DFT results

| formula | symmetry | theory | rigidity modulus [GPa] | Young's modulus [GPa] |
|---|---|---|---|---|
| Mg3Be4Te7 | P21 | r2SCAN+rVV10 | 24 | 62 |
| Mg2Ni3O8 | C2/m | r2SCAN+U | 63 | 168 |
| YPd2Si | Pnma | DFT-r2SCAN | 52 | 138 |
| NaYMgMoO6 | Pc | DFT-r2SCAN | 74.5 | 191 |
| ScPt5Ga2 | Pbam | DFT-r2SCAN | 61 | 164 |
| CdAu2O4 | I41/a | r2SCAN+rVV10 | 52 | 138 |
| Ag11Sb | C2/m | DFT-r2SCAN | 22 | 61 |
| Nd2Cu(SO4)2(TeO3)2 | P-1 | r2SCAN+U | 30 | 75 |